uncovered Pt(111) substrate, one impact of a neutral 6.8 eV Xe atom, incident at 45° from the normal, on a line that passes 1.63 Å from Pt at the top and 1.95 Å from Pt at the top, slab at 0 K; r2SCAN molecular dynamics (remark: one trajectory, not a mean); kinetic energy of the retained atoms at the end of the 424 fs run: 1.09 eV; increase in potential energy at the end of the 424 fs run: 1.02 eV; accumulated damping loss E_damp to the surrounding solid at the last time step (t = 424 fs): 0.94 eV
Si(100)-(2×1), with one F on each dimer atom, one impact of a neutral 5 eV H atom, incident along the normal, on a line that passes 1.31 Å from Si 2.5 Å below the top and 0.63 Å from Si 3.9 Å below the top, slab at 0 K; r2SCAN molecular dynamics (remark: one trajectory, not a mean); kinetic energy of the retained atoms at the end of the 108 fs run: 0.46 eV; increase in potential energy at the end of the 108 fs run: 0.44 eV; accumulated damping loss E_damp to the surrounding solid at the last time step (t = 108 fs): 0.02 eV